First-principles data

Crystal & System & Functional & Remark & Transition level above valence band of amorphous InGaZnO4 (+1/0) [eV] \\
\hline
O vacancy near the amorphous SiO2/amorphous InGaZnO4 interface & 5.6 Å into the amorphous SiO2 from interface 2 & HISS & one site in one model; a metastable level in HSE06; the same calculation in HSE06 missed its lab check & 1.18 \\